DFT results

## Sn5In4 (space group C2/m)
hybrid DFT (HSE06) results
density of states within about 0.2 eV of the Fermi level: 0.416 states/eV per atom

## BiSr2F2 (101) surface (space group I4/mmm), slab thickness = 3.9 Å
hybrid DFT (HSE06) results
remark: doubtful: it includes the strain energy of another functional's geometry
surface energy: 0.54 J/m²

## calcium peroxide (001) surface (space group Immm), slab thickness = 6.8 Å
hybrid DFT (HSE06) results
calculated band gap: 3.78 eV

## PtIrTe6 (space group R-3), manganese dopant on an iridium site (MnIr), 1-in-4 replacement
PBEsol+DMFT results
largest lasting moment of a d shell in the paramagnet: 2.693 μB
largest instantaneous moment of a d shell: 3.058 μB

## CuMgBa4Ge4O14 (space group P-4)
DFT (PBEsol) results
magnetic moment: 0.04 μB per atom

## ordered In0.5Al0.5Se (space group R3m), neutral oxygen interstitial (O(i)), 28 atoms/cell
WC results
calculated widest gap near the Fermi level: 0.244 eV
calculated gap between filled and empty levels: 0.000 eV

## niobium oxide arsenate (100) surface (space group P4/n), slab thickness = 13.2 Å
DFT (r2SCAN) results
ionization energy: 8.25 eV

## Sc3Ir2CoSn3 (space group P-62m), neutral Sn-on-Ir antisite, 27-atom cell
r²SCAN+rVV10 results
remark: doubtful
density of states within about 0.4 eV of the Fermi level: 0.251 states/eV per atom

## BiAuO2, (001)-oriented slab, around 12 Å in thickness, indices relative to the ordered structure's axes, outermost Bi exchanged for As
HISS results
calculated smallest direct gap: 2.974 eV

## RuLa2SrO6 (space group R-3), chlorine dopant on an oxygen site (ClO), 1-in-24 replacement
DFT (PBEsol) results
net spin moment of the cell: 7 μB
largest spin moment on one atom: 1.189 μB

## LiSc2BiO6 (space group R3), neutral Sc vacancy (site 2 of 2), 40-atom cell, from the pure elements
DFT (PBEsol) results
formation energy: 12.95 eV

## PtMnSe4 (space group P2/m)
SCAN+rVV10 results
formation energy: -0.55 eV per atom

## PtSSe (space group P3m1), neutral antisite platinum on the selenium sublattice (PtSe) (site 2 of 3), 36-atom cell, μi = μi(pure element)
r²SCAN+rVV10 results
formation energy: 1.16 eV

## Sn5Ga3Ba2 (space group C222)
hybrid DFT (HSE06) results
density of states within about 0.4 eV of the Fermi level: 0.355 states/eV per atom

## SnCu2SrSb2 (space group P-3m1)
DFT (PBEsol) results
density of states within about 0.4 eV of the Fermi level: 0.201 states/eV per atom

## In3Ni7 (100) surface (space group C2/m), slab thickness = 13.0 Å
hybrid DFT (HSE06) results
work function: 4.24 eV